gas-phase ion-pair formation e⁻ + SiEtF → SiEt⁺ + F⁻ + e⁻; ωB97M-V//ωB97X-D3(BJ) (remark: not checked against measurements); thermochemical onset at 0 K 9.61 eV
single gallium atom substituted into the platinum lattice 2.3 Å beneath the (111) face; BEEF-vdW on rescaled rev-vdW-DF2 geometries (remark: the same calculation in rev-vdW-DF2 missed its lab check on pure metals); substitution energy of Ga for Pt (Ga referenced to gas-phase GaH₃ minus 3/2 H₂, Pt to solid Pt) -3.15 eV; impurity segregation energy, E(this site) − E(same site type 4.6 Å deep) -0.10 eV
gas-phase dissociation AlMe2Et → AlMeEt + CH3; ωB97M-V//ωB97X-D3(BJ) (remark: not checked against measurements); bond dissociation energy D_0 3.62 eV
amorphous InGaZnO₄ generated with a cooling rate of 3 K/ps, O atom (neighbours Ga at 1.83 Å (which has 4 O), Ga at 1.93 Å (5 O), Zn at 2.04 Å (4 O)), pristine, quenched model 4, 1 eV broadening, energies calibrated against the measured ZnO peak; LAK with a full core hole on r2SCAN geometries (remark: not checked against measurements; a learned potential made the glass); peak absorption cross section at the oxygen K edge (1st peak out of 4) 1.13 Mb; σ_peak (O K-edge, 2nd of 4 peaks) 0.83 Mb; O K-edge absorption cross section at the 3rd of 4 peaks 0.82 Mb; peak absorption cross section σ_peak at the oxygen K edge (4th peak out of 4) 0.37 Mb
Nb (space group Im-3m), free-standing 1.16 nm thick (100) film, 7 atomic layers, 300 K, current along [001]; RPBE on rescaled r2SCAN geometries (remark: not checked against measurements); width-normalised Sharvin conductance GSh/W 17.3 G₀/nm; Sharvin conductance per unit area 1.14 ×10¹⁵ S/m²; Sharvin conductance per unit area relative to the bulk value 0.604; conductivity relative to bulk at the same constant relaxation time 0.472
isolated slab with 8 metal-atom layers built from bulk P42/nmc ZrO₂ in the (112) orientation, hkl in the 3.6 × 3.6 × 5.2 Å cell setting, 1 HCl/37 Å² adsorbed on each face; r2SCAN+rVV10 (remark: not checked against measurements; it may have no barrier to the lower form; sensitive to the arrangement of H; only metastable); mean bond length of Cl bound to 1 cation (at the face with the lower vacuum level) 2.43 Å; mean Bader charge of Cl bound to 1 cation (at the face with the lower vacuum level) -0.68 e; mean bond distance from O to its 3 nearest-neighbor cations at the surface where the vacuum level is lower 2.10 Å; average Bader charge QB of oxygen with 3 neighbouring cations at the face where the vacuum level is lower -1.30 e; mean d(cation–OH) for OH bonded to 1 cation on the face with lower E_vac 1.91 Å; average OH Bader charge on the termination with the lower vacuum level (species bound to 1 cation) -0.60 e
the reaction CH3C(CH2)NC(CH3)N* → CH3C(CH2)N* + CH3CN* on Cu(111); rev-vdW-DF2 (remark: not checked against measurements); ΔE of reaction with adsorbates at infinite separation 0.71 eV
the gas-phase abstraction Pt(CH3)2(cod) + CH3 → Pt(cyclo[CH2CH2CHCHCH2CHCHCH])(CH3)2 + CH4, cod: 1,5-cyclooctadiene; r2SCAN-D4//ωB97X-D3(BJ) (remark: the same calculation in ωB97M-V missed its lab check on activation energies); enthalpy barrier at 298 K with respect to the free reactants on the doublet potential energy surface 15.1 kJ/mol